First-principles data

* beta-Ga2O3 (C2/m), F on O's site, charge +1, on the O site with 3 Ga at 1.84 to 1.94 Å: r2SCAN meta-GGA q_Bader(Ga) for one atom 1.9 Å from the defect center 1.94 e, Ga Bader charge averaged over 2 atoms located 2.2 Å from the center of the defect 2.00 e, q_Bader(O) for one atom 2.7 Å from the defect center -1.30 e, O Bader charge averaged over 2 atoms located 2.8 Å from the center of the defect -1.29 e, O Bader charge averaged over 4 atoms located 2.9 Å from the center of the defect -1.29 e, O Bader charge averaged over 4 atoms located 3.0 Å from the center of the defect -1.29 e
* wurtzite GaN (P63mc), interstitial N, charge +3, atom: Ga with 3 N at 1.87 to 1.88 Å, 2.5 Å from the defect: r2SCAN meta-GGA ground-state q_Bader(Ga) 1.55 e, Bader charge difference Δq of Ga (defective minus pristine crystal) -0.06 e